rev-vdW-DF2 run on CH3C(O)CHC(CH2)O(ads) on the mixed Ni–Si termination of NiSi(010) (unit cell edges b < a < c) finished: minimum adsorbate–surface C–Si distance = 2.00 Å, minimum adsorbate–surface O–Si distance = 1.71 Å, minimum adsorbate–surface C–Ni distance = 2.18 Å, maximum C–C bond distance in the adsorbate = 1.50 Å, longest carbon-oxygen bond length in the adsorbate = 1.40 Å
r²SCAN run on alpha-Al2O3 in R-3c, Be on Al's site, charge +1, C1 but nearly C3 symmetry, local vibrational mode: the highest of 2 (remark: its lab check passed, but had no case like this; may lie within the host's longitudinal optical band) finished: mode frequency (harmonic) = 917 cm^-1
r²SCAN run on Pd3S in Cmcm, crystal structure from r²SCAN, cell edges b, c, a in order of increasing length finished: average carrier speed at the Fermi level = 4.81 ×10⁵ m/s
HSE run on cubic GaAs, As-on-Ga antisite defect paired with O at the As position, most stable configuration of each charge state finished: relaxation volume in charge state +1 with the Fermi level at the valence band maximum = -16.4 Å3, ΔV_rel (q = +1, EF = EC) = 2.5 Å3, linear strain dependence of the formation energy under in-plane biaxial tension on (001), defect charge +1, Fermi level pinned at the valence band edge = 85 meV/%, strain sensitivity of the defect formation energy under [110] uniaxial tensile stress, signed minimum over orientations (q = +1, Fermi level at VBM) = -26 meV/%, maximum strain derivative of the defect formation energy over orientations, uniaxial tension along [110], charge state +1, Fermi level at the VBM = 109 meV/%